{"compound": "CsCaClI₂", "space_group": "#123", "method": "PBE", "electron effective mass [m_e]": 0.62}
{"compound": "GeSi5N8", "space_group": "Pm", "system": "+3% biaxial strain in the (001) plane, other dimensions held", "method": "PBEsol", "electron effective mass [m_e]": 0.43}
{"compound": "WMoSTe₃", "space_group": "#156", "system": "[11-20] axis strained uniaxially by -2%", "method": "rev-vdW-DF2", "remark": "doubtful", "electron effective mass [m_e]": 0.49}
{"compound": "SrMgFeH₆", "space_group": "#216", "method": "PBE", "electron effective mass [m_e]": 0.94}
{"compound": "ordered Ge₀.₂₅Si₀.₇₅", "space_group": "#156", "system": "+3% biaxial strain parallel to (0001), zero out-of-plane strain", "method": "LDA", "remark": "doubtful: the gap is so narrow that the bands may be inverted", "electron effective mass [m_e]": 0.11}
{"compound": "gamma-silicon nitride", "method": "PBE", "electron effective mass [m_e]": 0.39, "measured": "Si3N4 (amorphous): electron mass 0.5 m_e (film, approximate value)"}
{"compound": "ordered Ge₁.₅Si₁.₅N₄", "space_group": "#6", "system": "[100] axis strained uniaxially by +3%", "method": "PBE", "electron effective mass [m_e]": 0.37}
{"compound": "MgPbO₂", "space_group": "#99", "system": "in the MgSnO₂ lattice", "method": "PBE+D3(BJ)", "electron effective mass [m_e]": 0.55}
{"compound": "Al3As2P", "space_group": "P3m1", "method": "TPSS", "electron effective mass [m_e]": 0.32}
{"compound": "HfSnS₄", "space_group": "#164", "system": "external pressure of 2 GPa", "method": "PBE+D3(BJ)", "electron effective mass [m_e]": 0.43}
{"compound": "Ba₂Sc₄ZrTiO₁₂", "space_group": "#6", "method": "BLYP", "remark": "doubtful", "electron effective mass [m_e]": 5.95}
{"compound": "Ti₂SnSiO₈", "space_group": "#47", "system": "external pressure of 16 GPa", "method": "r²SCAN", "electron effective mass [m_e]": 0.98}
{"compound": "HfSnSi₂O₈", "space_group": "#119", "method": "PBE", "electron effective mass [m_e]": 0.41}
{"compound": "Li₂Sr₂CTe", "space_group": "#31", "system": "[100] axis strained uniaxially by +0.8%", "method": "PBEsol", "electron effective mass [m_e]": 0.20}
{"compound": "tin monoxide (SnO)", "space_group": "#31", "system": "-3% biaxial strain parallel to (010), zero out-of-plane strain", "method": "rVV10", "electron effective mass [m_e]": 0.30}
{"compound": "hexagonal InGaO3", "space_group": "P63/mmc", "system": "on the lattice of LuGaO3", "method": "LAK", "electron effective mass [m_e]": 0.23}
{"compound": "SnPtS₄", "space_group": "#12", "method": "LDA", "electron effective mass [m_e]": 0.39}
{"compound": "Cd₅HgZn₂Se₈", "space_group": "#156", "method": "PBE+D3(BJ)", "electron effective mass [m_e]": 0.05}
{"compound": "CdHgZn₃Te₅", "space_group": "#9", "method": "PBE", "electron effective mass [m_e]": 0.04}
{"compound": "ordered Cd₀.₂₅Zn₀.₇₅Se", "space_group": "#215", "system": "in the CdZn₃S₄ lattice", "method": "GLLB-SC", "electron effective mass [m_e]": 0.14}
{"compound": "Ga₂Al₂PAs₃", "space_group": "#115", "system": "(001)-plane biaxial strain: +1%", "method": "PBEsol", "electron effective mass [m_e]": 0.12}
{"compound": "ordered Mo₀.₇₅W₀.₂₅S₂", "space_group": "#25", "system": "(010)-plane biaxial strain: -0.8%", "method": "rev-vdW-DF2", "remark": "doubtful", "electron effective mass [m_e]": 0.67}
{"compound": "ordered W₀.₇₅Mo₀.₂₅Se₂", "space_group": "#44", "system": "(010)-plane biaxial strain: -2.25%", "method": "GFN1-xTB (tight binding)", "remark": "doubtful", "electron effective mass [m_e]": 0.54}
{"compound": "Mg₂CdZn₃Se₆", "space_group": "#156", "system": "(11-20)-plane biaxial strain: +1%", "method": "PBEsol", "electron effective mass [m_e]": 0.11}
{"compound": "Ag₂PbGeTe₄", "space_group": "#40", "method": "TPSS", "electron effective mass [m_e]": 0.38}
{"compound": "BiAlO₃", "space_group": "#140", "method": "PBEsol", "electron effective mass [m_e]": 0.21}
{"compound": "BaSrCa₂Ti₄O₁₂", "space_group": "#139", "system": "+3% biaxial strain parallel to (001), zero out-of-plane strain", "method": "PBE", "electron effective mass [m_e]": 0.63}
{"compound": "chalcopyrite magnesium silicon phosphide", "space_group": "#122", "system": "(001)-plane biaxial strain: +1.5%", "method": "mBJ", "electron effective mass [m_e]": 0.40}
{"compound": "PbZrO3", "space_group": "P4mm", "method": "r²SCAN", "electron effective mass [m_e]": 0.33}
{"compound": "GaAlN2", "space_group": "Pm", "method": "PBEsol", "electron effective mass [m_e]": 0.29}
{"compound": "Pb4CdSe3Te2", "space_group": "Cm", "method": "r²SCAN", "electron effective mass [m_e]": 0.20}
{"compound": "LaTaO4", "space_group": "Cmc21", "system": "+1.5% shear strain between [100] and [010]", "method": "PBEsol", "electron effective mass [m_e]": 1.48}